First-principles data

Ru in place of one Co atom 0.9 Å below the Co/Si-terminated CoSi(100) surface was studied in rev-vdW-DF2 (remark: this method missed its lab check on pure metals), where its E$_{segr}$ from a like site at 4.3 Å depth to this site (negative if exothermic) equals -0.36 eV.

Si_In at the (111) CTB in indium monophosphide (InP) in F$\bar{4}$3m, cubic (a rotation twin, charge +1) was studied in HSE06 on r²SCAN geometries (VASP) (remark: not checked against measurements; uncertain by about 0.005 eV from the potential step across the fault), where its dopant segregation energy at the site closest to the fault plane, taken from the side of the polar fault with the lower dopant energy, negative values meaning segregation is favored equals 0.034 eV and its minimum segregation energy over sites near the planar fault, for the side of the polar fault on which the defect has the lower energy, negative if bound to the fault equals -0.011 eV.